DFT results

The (110) face of Si (elemental silicon) (Ia-3) (7.0 Å film with H-terminated surfaces) was studied in hybrid DFT (HSE06), where its electron affinity equals 3.30 eV. The (010) face of Cd2SnO4 (dicadmium stannate) (Pbam) (film 5.0 angstroms in thickness) was studied in DFT (PBEsol), where its electron affinity equals 4.80 eV. A sheet of WSSe (Cm) (1 layer) was studied in DFT (LDA), where its electron affinity equals 3.92 eV. The (10-10) face of Mg2 S3 Sn1 (P-3m1) (film 13.1 angstroms in thickness) was studied in optB86b-vdW, where its electron affinity equals 3.43 eV. Within DFT (LDA), the (110) face of zinc blende SiGe (15.9 Å film with H-terminated surfaces) is found to have an electron affinity of 3.37 eV. A slab model of the (11-20) surface of BiSb (bismuth antimonide) (thickness ≈ 9 Å, As substituted for the outermost Sb) was studied in DFT (PBE), where its electron affinity equals 4.27 eV. The (0001) face of boron subarsenide (B6As) (film 7.9 angstroms in thickness) was studied in DFT (PBE), where its electron affinity equals 4.17 eV. The (001) surface of anatase HfO2 (I41/amd) (5.2 Å film) was studied in HSE06@PBE, where its electron affinity equals 1.72 eV. In experiments on HfO2 (phase not stated), the electron affinity is 2.5 eV. Within HSE06@PBE, the (110) face of tetragonal silver indium disulfide (film 8.2 angstroms in thickness) is found to have an electron affinity of 4.38 eV. The (010) face of H-lanthanum orthoborate (P21/m) (film 10.3 angstroms in thickness) was studied in PBE+D4, where its electron affinity equals 2.61 eV. The (110) surface of SrCaPCl (P4/mmm) (9.1 Å film) was studied in DFT (PBEsol), where its electron affinity equals 2.71 eV. A (010) film of HfSnO4 (about 7 Å thick ({100} on the underlying tetragonal axes)) was studied in DFT (PBEsol), where its electron affinity equals 5.48 eV. A slab model of the (10-10) surface of InSb (indium monoantimonide) (thickness ≈ 12 Å, As substituted for the outermost Sb) was studied in DFT (PBEsol), where its electron affinity equals 4.31 eV. The (100) surface of SnSiGe2 (Pmn21) (8.2 Å film, hydrogen-capped) was studied in DFT (PBE), where its electron affinity equals 3.44 eV. The (110) face of O4 Si1 Sn1 (I41/amd) (film 9.3 angstroms in thickness) was studied in HSE06@PBE, where its electron affinity equals 5.85 eV. A sheet of SnHgSeTe (R3m) (1 layer) was studied in PBEsol+D3 (remark: doubtful), where its electron affinity equals 4.62 eV.